Computed values

HSE06 on r2SCAN geometries gives a Zn atom (neighbours O at 1.93, 1.95, 1.98 and 2.16 Å; nearest metal Ga at 2.76 Å; 4.8 Å from the defect) at an O vacancy (charge +1; the missing O was bonded to 2 Ga and 2 Zn; nearest metals Ga at 1.8 Å, Zn at 2.2 Å, Zn at 2.4 Å, Ga at 3.0 Å and Zn at 3.1 Å) in a-InGaZnO (In:Ga:Zn = 1:3:6) (remark: a learned potential made the glass; it may ionize in a larger cell; this form is never the stable one in HSE06) a local s spin magnetization inside the PAW sphere of 0.007 electrons, a p contribution to the atom's net spin in its projector augmented-wave (PAW) sphere of 0.005 electrons and a n<sub>d</sub>↑ − n<sub>d</sub>↓ in the atom's PAW sphere of 0.002 electrons. r2SCAN meta-GGA gives an O atom (neighbours Ga at 1.89 Å (which has 4 O), Zn at 1.97 Å (3 O), Zn at 2.13 Å (4 O), In at 2.60 Å (6 O); 3.42 Å from the defect) at an O vacancy (charge +1; the missing O was bonded to 1 In, 1 Ga and 2 Zn; nearest metals Zn at 1.9 Å, Zn at 1.9 Å, In at 2.2 Å, Ga at 2.9 Å and Ga at 3.6 Å) in amorphous In-Ga-Zn oxide (In:Ga:Zn = 1:1:2) (remark: a learned potential made the glass; it may ionize in a larger cell; this form is never the stable one in HSE06) a local s spin magnetization inside the PAW sphere of 0.003 electrons and a p contribution to the atom's net spin in its projector augmented-wave (PAW) sphere of 0.040 electrons. LAK on r2SCAN geometries predicts that an In atom (neighbours O at 2.11, 2.12, 2.13, 2.25 and 2.25 Å; nearest metal Ga at 3.25 Å; 4.98 Å from the defect) at an O vacancy (charge +1; the missing O was bonded to 4 Zn; nearest metals Zn at 1.9 Å, Zn at 1.9 Å, Zn at 2.7 Å, Zn at 2.7 Å and Zn at 3.4 Å) in amorphous In-Ga-Zn oxide (In:Ga:Zn = 1:1:4) (remark: a learned potential made the glass; it may ionize in a larger cell; this form is never the stable one in HSE06) has a local s spin magnetization inside the PAW sphere of 0.003 electrons, a p contribution to the atom's net spin in its projector augmented-wave (PAW) sphere of 0.001 electrons and a n<sub>d</sub>↑ − n<sub>d</sub>↓ in the atom's PAW sphere of 0.000 electrons. HSE06 on r2SCAN geometries predicts that an O atom (neighbours Ga at 1.86 Å (which has 4 O), Ga at 1.88 Å (3 O), In at 2.27 Å (6 O); 3.26 Å from the defect) at an O vacancy (charge +1; the missing O was bonded to 2 Ga and 1 Zn; nearest metals Ga at 1.8 Å, Zn at 2.1 Å, Ga at 2.2 Å, Zn at 2.8 Å and Ga at 3.2 Å) in a-InGaZnO (In:Ga:Zn = 2:3:1) (remark: a learned potential made the glass; it may ionize in a larger cell; this form is never the stable one in HSE06) has a local s spin magnetization inside the PAW sphere of 0.008 electrons and a p contribution to the atom's net spin in its projector augmented-wave (PAW) sphere of 0.047 electrons. LAK on r2SCAN geometries predicts that an In atom (neighbours O at 2.06, 2.07, 2.16, 2.22 and 2.25 Å; nearest metal In at 3.15 Å; 4.41 Å from the defect) at an O vacancy (charge +1; the missing O was bonded to 1 In, 1 Ga and 1 Zn; nearest metals Ga at 1.7 Å, Zn at 2.1 Å, In at 2.2 Å, Zn at 2.8 Å and Zn at 3.0 Å) in glassy InGaZnO<sub>4</sub> (remark: a learned potential made the glass; this form is never the stable one in HSE06) has a local s spin magnetization inside the PAW sphere of 0.002 electrons, a p contribution to the atom's net spin in its projector augmented-wave (PAW) sphere of 0.002 electrons and a n<sub>d</sub>↑ − n<sub>d</sub>↓ in the atom's PAW sphere of 0.001 electrons. LAK on r2SCAN geometries predicts that an O atom (neighbours Zn at 1.91 Å (which has 4 O), Ga at 1.93 Å (4 O), Zn at 2.14 Å (5 O), In at 2.15 Å (6 O); 3.28 Å from the defect) at an O vacancy (charge +1; the missing O was bonded to 1 In, 1 Ga and 1 Zn; nearest metals Ga at 2.0 Å, Zn at 2.0 Å, In at 2.9 Å, Ga at 3.1 Å and Ga at 3.2 Å) in a-InGaZnO (In:Ga:Zn = 1:2:1) (remark: a learned potential made the glass; this form is never the stable one in HSE06) has a local s spin magnetization inside the PAW sphere of 0.003 electrons and a p contribution to the atom's net spin in its projector augmented-wave (PAW) sphere of 0.041 electrons. r2SCAN meta-GGA gives an O atom (neighbours Ga at 1.84 Å (which has 4 O), Zn at 2.04 Å (5 O), In at 2.15 Å (6 O), In at 2.39 Å (5 O); 2.96 Å from the defect) at an O vacancy (charge +1; the missing O was bonded to 3 In; nearest metals In at 2.0 Å, In at 2.0 Å, In at 2.2 Å, Ga at 3.5 Å and Zn at 3.7 Å) in amorphous In-Ga-Zn oxide (In:Ga:Zn = 3:1:2) (remark: a learned potential made the glass; this form is never the stable one in HSE06) a local s spin magnetization inside the PAW sphere of 0.005 electrons and a p contribution to the atom's net spin in its projector augmented-wave (PAW) sphere of 0.040 electrons. LAK on r2SCAN geometries gives an In atom (neighbours O at 2.07, 2.14, 2.18, 2.20, 2.32 and 2.52 Å; nearest metal Ga at 3.00 Å; 4.19 Å from the defect) at an O vacancy (charge +1; the missing O was bonded to 1 In and 3 Ga; nearest metals In at 2.0 Å, Ga at 2.1 Å, Ga at 2.2 Å, Ga at 2.4 Å and Ga at 3.1 Å) in a-InGaO (In:Ga = 1:2) (remark: a learned potential made the glass; this form is never the stable one in HSE06) a local s spin magnetization inside the PAW sphere of 0.003 electrons, a p contribution to the atom's net spin in its projector augmented-wave (PAW) sphere of 0.002 electrons and a n<sub>d</sub>↑ − n<sub>d</sub>↓ in the atom's PAW sphere of 0.001 electrons.